## AcPdPbBi [P4/nmm, tetragonal]
PBE results
crystal density: 10.48 g/cm³
energy relative to competing phases: 96 meV atom⁻¹
cohesion energy: 3.81 eV atom⁻¹
DOS at the Fermi level: 0.48 per eV per atom

## tetragonal tantalum oxyphosphate
r2SCAN+rVV10 results
crystal density: 5.96 g/cm³
energy relative to competing phases: -170 meV atom⁻¹
cohesion energy: 6.56 eV atom⁻¹

## ZnAl₈As₉ [Imm2, orthorhombic]
r2SCAN results
crystal density: 3.86 g/cm³
energy relative to competing phases: 33 meV atom⁻¹
cohesion energy: 3.66 eV atom⁻¹
DOS at the Fermi level: 0.18 per eV per atom

## GdNiAl₄ [Cmcm, orthorhombic]
r2SCAN results
crystal density: 5.22 g/cm³
energy relative to competing phases: -1 meV atom⁻¹
cohesion energy: 4.41 eV atom⁻¹
DOS at the Fermi level: 0.32 per eV per atom

## ScFeP [Pnma, orthorhombic]
r2SCAN results
crystal density: 5.05 g/cm³
energy relative to competing phases: 62 meV atom⁻¹
cohesion energy: 5.09 eV atom⁻¹
DOS at the Fermi level: 0.19 per eV per atom

## SrPbTeO₆ [P312, trigonal]
r2SCAN+rVV10 results
crystal density: 6.36 g/cm³
energy relative to competing phases: -13 meV atom⁻¹
cohesion energy: 4.44 eV atom⁻¹

## BaMgZnCl6 [Pc]
r2SCAN+rVV10 results
crystal density: 3.16 g/cm³
energy relative to competing phases: 48 meV atom⁻¹
cohesion energy: 3.69 eV atom⁻¹

## Cs₂Sn₂Se₃ [I2₁3, cubic]
r2SCAN+rVV10 results
crystal density: 3.95 g/cm³
energy relative to competing phases: 103 meV atom⁻¹
cohesion energy: 3.24 eV atom⁻¹

## TlCuSb₂Se₄ [R3m, rhombohedral]
r2SCAN results
crystal density: 6.51 g/cm³
energy relative to competing phases: 40 meV atom⁻¹
cohesion energy: 2.93 eV atom⁻¹

## Pd5B2 [C2/c]
r2SCAN results
crystal density: 10.58 g/cm³
energy relative to competing phases: 8 meV atom⁻¹
cohesion energy: 4.96 eV atom⁻¹
DOS at the Fermi level: 0.31 per eV per atom
lab value: density = 10.684 g/cm³ (X-ray)

## Y₃CNF₂ [P2/m, monoclinic]
r2SCAN results
crystal density: 5.33 g/cm³
cohesion energy: 6.25 eV atom⁻¹

## Ba₂TeF₂ [P3̄m1, trigonal]
r2SCAN+rVV10 results
crystal density: 5.13 g/cm³
cohesion energy: 5.02 eV atom⁻¹